Simulation summary

Crystal, Space group, Functional, Result, expt.
BiAc2I2, No. 166, r2SCAN+rVV10, density 6.98 g/cm³; cohesive energy 4.11 eV/atom; states at Fermi level 0.35 per eV per atom, -
TiZnPb3Ge4O14, No. 5, PBEsol, density 6.65 g/cm³, -
TlSbO2, I-4, r2SCAN+rVV10, density 7.93 g/cm³; energy above competing phases -10 meV/atom; cohesive energy 3.92 eV/atom, -
ScBaGe, No. 139, PBE, density 4.59 g/cm³; energy above competing phases 88 meV/atom; cohesive energy 3.81 eV/atom; states at Fermi level 0.41 per eV per atom, -
CuTmS2, No. 156, r²SCAN, density 6.29 g/cm³; energy above competing phases -17 meV/atom, -
glaserite-type V2ScK3O8, -, r²SCAN, density 3.07 g/cm³; energy above competing phases -32 meV/atom; cohesive energy 5.53 eV/atom, -
BaCN2, I4/mcm, r²SCAN, density 4.51 g/cm³; energy above competing phases -438 meV/atom; cohesive energy 5.75 eV/atom, "BaCN2 (orthorhombic, Pn21a or Pnma): density = 3.11 g/cm³ (single crystal, X-ray density, X-ray diffraction)"
SmNaTe2, No. 166, r2SCAN+rVV10, density 5.50 g/cm³; energy above competing phases -94 meV/atom, -
BeNi2DySi, No. 107, r²SCAN, density 7.55 g/cm³; energy above competing phases 89 meV/atom; states at Fermi level 0.57 per eV per atom, -
AlMoReO8, P3m1, LDA, density 4.72 g/cm³, -
fcc lanthanum, No. 225, PBE, density 6.26 g/cm³; cohesive energy 4.23 eV/atom; states at Fermi level 2.15 per eV per atom, "density = 6.19 g/cm³ (ccp, 298 K); La (P63/mmc): cohesive energy = 4.491 eV per atom (sublimation energy)"
GdBC, No. 187, PBE, density 9.15 g/cm³; energy above competing phases 169 meV/atom; cohesive energy 6.20 eV/atom; states at Fermi level 0.18 per eV per atom, -
Al2Ru2LaB, No. 123, r²SCAN, density 6.69 g/cm³; energy above competing phases -28 meV/atom; cohesive energy 5.66 eV/atom; states at Fermi level 0.32 per eV per atom, -
Ga5ScLu2O12, No. 142, r²SCAN, density 7.01 g/cm³; energy above competing phases 19 meV/atom; cohesive energy 5.81 eV/atom, -
VNbO4F2, No. 4, r²SCAN, density 3.68 g/cm³; energy above competing phases 100 meV/atom; cohesive energy 5.80 eV/atom, -
KRaBaPt, P3m1, r2SCAN+rVV10, density 4.70 g/cm³; energy above competing phases 8 meV/atom; cohesive energy 3.20 eV/atom; states at Fermi level 0.54 per eV per atom, -